tetragonal Ag₂ZnGeS₄(001) surface [P4̄2m, No. 111]
functional: r²SCAN
remark: may be polar
γ_surf: 1.2 J/m^2

orthorhombic CsGe₂Cl₅(210) surface [Pmn2₁, No. 31]
functional: r2SCAN+rVV10
γ_surf: 0.2 J/m^2

rhombohedral ZnSc₈Hf₃Ti₄N₁₆(101̄4) surface [R3m, No. 160]
functional: r²SCAN
γ_surf: 1.4 J/m^2

monoclinic SnGeO₄(021) surface [P2/c, No. 13]
functional: r²SCAN
γ_surf: 1.4 J/m^2

Y2HfS5 [Pnma], (011) surface
functional: r2SCAN+rVV10
γ_surf: 0.9 J/m^2

orthorhombic Hg₃FeS₄(100) surface [Pmm2, No. 25]
functional: r²SCAN
γ_surf: 0.3 J/m^2

monoclinic Pd₂Ga₂O₇(103) surface [P2/m, No. 10]
functional: r²SCAN
remark: perhaps lowered by a distortion
γ_surf: 1.2 J/m^2

tetragonal Zn₂GeO₄(110) surface [I4̄2d, No. 122]
functional: r²SCAN
γ_surf: 1.0 J/m^2